Compound; Space group; Case; Theory; Remark; Result
gold aluminum telluride AuAlTe2; Pccm; hole transport; r2SCAN + SOC; -; "S (300 K, doping 1e+18 cm⁻³) 418 uV/K; S (300 K, doping 1e+19 cm⁻³) 227 uV/K; S (300 K, doping 1e+20 cm⁻³) 82 uV/K; S (300 K, doping 1e+21 cm⁻³) 38 uV/K"
barium molybdenum oxide Ba2MoO4; Immm; -; r2SCAN+U; -; net spin moment 0.00 μB per atom
potassium copper gallium fluoride KCuGaF6; P2_1/c; calculated at 300 K; r²SCAN; -; "median mean free path (MFP) of heat-conducting phonons 3.0 nm; median vg (heat carriers) 2.1 km/s; median lifetime of heat-carrying phonons 1.4 ps"
intermetallic Zr3PtCu2Al3; P-62m; -; PBEsol + SOC; -; "ħΩ_p 2.3 eV; ⟨v_F²⟩^(1/2) 0.27 ×10⁶ m/s; electron–phonon coupling-weighted log-average phonon energy ħω_log 18 meV; Allen–Dynes root-mean-square phonon frequency ω2 20 meV; Eliashberg function moment 2∫ω α²F(ω) dω 110 meV²; λ-weighted median phonon energy 18 meV"
RhAsS4; C2/m; hole transport; HSE06 + SOC; -; "maximum power factor per unit relaxation time (PF/τ) at 300 K 14 ×10¹⁰ W/(m K² s); maximum power factor per unit relaxation time (PF/τ) at 600 K 38 ×10¹⁰ W/(m K² s); maximum power factor per unit relaxation time (PF/τ) at 900 K 60 ×10¹⁰ W/(m K² s)"
Mg3(BO3)(OH)3; P6_3/m; -; r²SCAN; -; "Fröhlich coupling constant α for electrons 2.92; conduction-band polaron binding energy 258 meV; polaron-renormalized electron effective mass 1.5 mₑ; average LO phonon energy 85 meV"
CuGePS; R3m; -; HSE06 + SOC; -; "intrinsic σ/τ along the a axis at 300 K 1.8e-05 ×10¹⁸ per Ω m s; intrinsic σ/τ along the a axis at 600 K 0.026 ×10¹⁸ per Ω m s; intrinsic σ/τ along the a axis at 900 K 0.39 ×10¹⁸ per Ω m s; intrinsic c-axis conductivity per unit relaxation time (σc/τ) at T = 300 K 8.7e-06 ×10¹⁸ per Ω m s; intrinsic c-axis conductivity per unit relaxation time (σc/τ) at T = 600 K 0.012 ×10¹⁸ per Ω m s; intrinsic c-axis conductivity per unit relaxation time (σc/τ) at T = 900 K 0.16 ×10¹⁸ per Ω m s"
zinc beryllium oxide Zn2BeO3; Imm2; CB electrons; HSE06 + SOC; -; "maximum power factor per unit relaxation time (PF/τ) at 300 K 2.4 ×10¹⁰ W/(m K² s); maximum power factor per unit relaxation time (PF/τ) at 600 K 6.6 ×10¹⁰ W/(m K² s); maximum power factor per unit relaxation time (PF/τ) at 900 K 12 ×10¹⁰ W/(m K² s)"
CrTaNbO6; P42nm; -; PBEsol+U; signs depend on the cell's orientation; "d15 -0.2 pC/N; d31 0.8 pC/N; d33 -1.8 pC/N"
brucite (Mg(OH)2); -; hole transport; HSE06 + SOC; -; "S (600 K, doping 1e+18 cm⁻³) 834 uV/K; S (600 K, doping 1e+19 cm⁻³) 636 uV/K; S (600 K, doping 1e+20 cm⁻³) 438 uV/K; S (600 K, doping 1e+21 cm⁻³) 244 uV/K"
cadmium arsenide CdAs2; I4_122; -; HSE06 + SOC; -; "undoped Seebeck coefficient at 600 K in the density-of-states scattering model -694 uV/K; undoped Seebeck coefficient at 900 K in the density-of-states scattering model -515 uV/K"
zinc hafnium nitride ZnHfN2; P3m1; hole transport; HSE06 + SOC; -; "maximum PF/τ at 300 K with a Seebeck coefficient of at least 100 μV/K in magnitude 7.4 ×10¹⁰ W/(m K² s); maximum PF/τ at 600 K with a Seebeck coefficient of at least 100 μV/K in magnitude 26 ×10¹⁰ W/(m K² s)"
Bi2Se2S; R-3m; -; r2SCAN+rVV10; -; "r.m.s. amplitude of thermal vibration of Bi along the c-axis at T = 298 K 0.123 Å; rms displacement of Bi perpendicular to c at 298 K 0.104 Å; r.m.s. amplitude of thermal vibration of Se along the c-axis at T = 298 K 0.109 Å; rms displacement of Se perpendicular to c at 298 K 0.107 Å; r.m.s. amplitude of thermal vibration of S along the c-axis at T = 298 K 0.113 Å; rms displacement of S perpendicular to c at 298 K 0.112 Å"
cobalt vanadium oxide CoVO4; C2/m; calculated at 300 K; r2SCAN+U; -; "frequency ω at which the normalized cumulative κL of 100 nm grains reaches 50% 146 cm-1; frequency ω at which the normalized cumulative κL of 100 nm grains reaches 90% 355 cm-1"
indium gallium tin fluoride InGaSnF6; P3m1; -; r2SCAN+rVV10 and r2SCAN; -; "frequency of the most intense Raman mode 370 cm-1; integrated intensity of the strongest Raman line as a percentage of the total 29; Raman efficiency dS/dΩ of the most intense line 65 ×10⁻⁹ per cm per sr; total Raman scattering efficiency 220 ×10⁻⁹ per cm per sr; orientationally averaged clamped-ion permittivity 3.16"
thorium boride ThB6; Pm-3m; CB electrons; r2SCAN + SOC; The undoped crystal's own electrons and holes change the coefficient by 10 μV/K or more up to 10²¹ per cm³ at 300 K, up to 10²¹ at 600 K and up to 10²¹ at 900 K, and the second set's often at heavier doping and lower temperature too. Those values hang on the overlap, and on giving electrons and holes the same relaxation time. r2SCAN can close a real gap; "maximum power factor per unit relaxation time (PF/τ) at 300 K 0.070 ×10¹⁰ W/(m K² s); maximum power factor per unit relaxation time (PF/τ) at 600 K 0.28 ×10¹⁰ W/(m K² s); maximum power factor per unit relaxation time (PF/τ) at 900 K 0.63 ×10¹⁰ W/(m K² s)"
barium indium rhodium oxide Ba3InRhO6; R-3c; -; r²SCAN; -; "strongest IR peak position 428 cm-1; integrated intensity of the strongest infrared absorption band 1657 km/mol; combined IR intensity of all vibrational modes 6578 km/mol; largest ωLO among the polar modes 564 cm-1"
intermetallic Ba4RhAuZn2; P-6m2; -; r²SCAN; -; "a-axis resistivity at 300 K 73 μΩ-cm; electrical resistivity along the c axis at 300 K 67 μΩ-cm"
Cu3PSe4; I-42m; calculated at 300 K; r²SCAN; -; "phononic part of the thermal conductivity for heat flow along the crystallographic a axis 3.4 W/m·K; κ_lat (b axis) 3.4 W/m·K; LTC along the c-axis 3.3 W/m·K"
Cd4Be3Si3O12Se; P-43n; -; HSE; -; "optical dielectric constant 3.13; n 1.77; birefringence Δn 0.000; reflectivity below the band gap 0.077; electronic polarizability 30.6 Å³ per formula unit"
ordered ZnTe0.75Se0.25; P-43m; hole transport; r2SCAN + SOC; -; "S (900 K, doping 1e+18 cm⁻³) 621 uV/K; S (900 K, doping 1e+19 cm⁻³) 423 uV/K; S (900 K, doping 1e+20 cm⁻³) 234 uV/K; S (900 K, doping 1e+21 cm⁻³) 96 uV/K"
scandium molybdenum oxide Sc2MoO6; P4_2/mnm; hole transport; r2SCAN + SOC; -; "S (300 K, doping 1e+18 cm⁻³) 591 uV/K; S (300 K, doping 1e+19 cm⁻³) 394 uV/K; S (300 K, doping 1e+20 cm⁻³) 204 uV/K; S (300 K, doping 1e+21 cm⁻³) 59 uV/K"
cesium sodium hafnium oxide CsNaHfO3; Cmcm; calculated at 600 K; r²SCAN; -; "frequency ω at which the normalized cumulative κL of 100 nm grains reaches 50% 53 cm-1; frequency ω at which the normalized cumulative κL of 100 nm grains reaches 90% 477 cm-1"
magnesium iron rhodium oxide MgFeRhO4; P4_122; calculated at 300 K; r2SCAN+U; -; "median mean free path (MFP) of heat-conducting phonons 190 nm; median vg (heat carriers) 3.7 km/s; median lifetime of heat-carrying phonons 45 ps"